Within hybrid DFT (HSE06), Co incorporated on the Zr sublattice in monoclinic ZrO2 [P2_1/c, #14] (charge +2, spin 5/2, about C1 symmetry, nucleus: Co with 6 O at 1.73 to 2.18 Å, part of the defect and with the most spin) (remark: transition-metal guests' couplings missed their lab check; a lower, rearranged state exists; the ground state is unsure; the orbital term is left out, and may be large) is found to have a principal ⁵⁹Co hyperfine value (smallest in size) of -5.22 MHz, a principal ⁵⁹Co hyperfine value (middle in size) of -50.6 MHz, a principal ⁵⁹Co hyperfine value (largest in size) of -102 MHz and a core-polarization part of the isotropic ⁵⁹Co hyperfine coupling of -132 MHz.
Co incorporated on the Hf sublattice in hafnon (HfSiO4) (charge 0, spin 5/2, about Cs symmetry, nucleus: Co with 6 O at 1.98 to 2.12 Å, part of the defect and with the most spin) was studied in hybrid DFT (HSE06) (remark: transition-metal guests' couplings missed their lab check; the orbital term is left out, and may be large), where its principal ⁵⁹Co hyperfine value (smallest in size) equals -72.9 MHz, its principal ⁵⁹Co hyperfine value (middle in size) equals -155 MHz, its principal ⁵⁹Co hyperfine value (largest in size) equals -199 MHz and its core-polarization part of the isotropic ⁵⁹Co hyperfine coupling equals -171 MHz.